DFT results

We ran r²SCAN+rVV10 on BCl3 precursor or reactant on a fluorinated monoclinic HfO2(-111) surface with 18.3 fluorine atoms per nm² (coverage 0.76 per nm², intact) (remark: the surface is metastable, as it has a lower form) and found that its shortest nonbonded distance from Cl of the adsorbed species to Hf of the substrate surface is 3.63 Å and its largest change in B-Cl bond length on adsorption is 0.022 Å.